Simulation summary

PBE gives cubic Co₂Mo (No. 227) a volume of 12 Å³/atom. PBEsol gives a thin film exposing the (100) face of GeSiW (roughly 8 Å in thickness, outermost Ge sites occupied by Ti) a work function of 4.2 eV. PET-MAD-S 1.6+D3(BJ) (machine-learned potential) predicts that GeHf2N4 (P21/m) has a formation energy of -1.2 eV/atom. PBEsol gives the (11-20) surface of MgZn4S4Se (R3m) (3.9 Å film) a calculated band gap of 2.7 eV. WC predicts that InMn2AlGe2 (P4mm) (remark: doubtful: it includes the strain energy of another functional's geometry) has a formation energy of -0.1 eV/atom. PBE predicts that monoclinic Co₂Cu (001) (No. 10) (film 18.5 angstroms in thickness) has a density of states within about 0.2 eV of the Fermi level of 1.071 states/eV per atom, a spin polarisation near the Fermi level of -69.22 % and a largest spin moment on one atom of 1.777 μB. r2SCAN+rVV10 predicts that rhombohedral In₂SSi (112̄0) (No. 160) (film 6.4 angstroms in thickness) has an ionization energy of 5.1 eV. PBEsol predicts that monoclinic MoW₄ (No. 12) has a lattice constant a of 12.98 Å, a lattice constant b of 4.459 Å, a lattice constant c of 2.723 Å, a density of 17.70 g/cm³, a mean distance to the nearest neighbour of 2.723 Å and a β of the conventional cell of 98.07 °.